Calculated properties

Formula & Theory & Remark & Result \\
\hline
gas-phase ligand exchange Al(CH3)2Cl + Al(CH3)2Cl → Al(CH3)Cl2 + Al(CH3)3 & collision-limit rate theory on ωB97M-V//ωB97X-D3(BJ) & not checked against measurements; no saddle was found, and the real rate may be far lower & log₁₀ of an upper limit to the reaction efficiency per collision at 100 °C in the high-pressure limit -2.7; log₁₀ of an upper limit to the reaction efficiency per collision at 200 °C in the high-pressure limit -2.1; log₁₀ of an upper limit to the reaction efficiency per collision at 300 °C in the high-pressure limit -1.8; log₁₀ of an upper limit to the reaction efficiency per collision at 400 °C in the high-pressure limit -1.5 \\
insertion reaction Al(CH$_{3}$)$_{2}$Cl + SiCl$_{2}$ → Al(SiCl$_{3}$)(CH$_{3}$)$_{2}$ in the gas phase & collision-limit rate theory on ωB97M-V//ωB97X-D3(BJ) & this method missed its lab check on rates; no saddle was found, and the real rate may be far lower; may be far slower at low pressure & log₁₀ of an upper limit to the reaction efficiency per collision at 300 °C in the high-pressure limit -0.3; log₁₀ of an upper limit to the reaction efficiency per collision at 400 °C in the high-pressure limit -0.8 \\
bimolecular oxidative-addition reaction between RhH(CO)$_{3}$(g) and SiH$_{2}$Cl$_{2}$(g) producing RhH$_{2}$(SiHCl$_{2}$)(CO)$_{3}$(g) & collision-limit rate theory on ωB97M-V//ωB97X-D3(BJ) & this method missed its lab check on rates; no saddle was found, and the real rate may be far lower; may be far slower at low pressure & log₁₀ of an upper limit to the reaction efficiency per collision at 400 °C in the high-pressure limit -0.2 \\
the gas-phase ligand exchange TiI4 + BH3 → TiHI3 + BH2I & collision-limit rate theory on ωB97M-V//ωB97X-D3(BJ) & not checked against measurements; no saddle was found, and the real rate may be far lower & log₁₀ of an upper limit to the reaction efficiency per collision at 100 °C in the high-pressure limit -9.9; log₁₀ of an upper limit to the reaction efficiency per collision at 200 °C in the high-pressure limit -7.4; log₁₀ of an upper limit to the reaction efficiency per collision at 300 °C in the high-pressure limit -5.7; log₁₀ of an upper limit to the reaction efficiency per collision at 400 °C in the high-pressure limit -4.5 \\
exchange reaction TaCl$_{5}$(g) + BH$_{3}$(g) → TaHCl$_{4}$(g) + BH$_{2}$Cl(g) & collision-limit rate theory on ωB97M-V//ωB97X-D3(BJ) & not checked against measurements; no saddle was found, and the real rate may be far lower & log₁₀ of an upper limit to the reaction efficiency per collision at 100 °C in the high-pressure limit -1.2; log₁₀ of an upper limit to the reaction efficiency per collision at 200 °C in the high-pressure limit -0.7; log₁₀ of an upper limit to the reaction efficiency per collision at 300 °C in the high-pressure limit -0.5; log₁₀ of an upper limit to the reaction efficiency per collision at 400 °C in the high-pressure limit -0.3 \\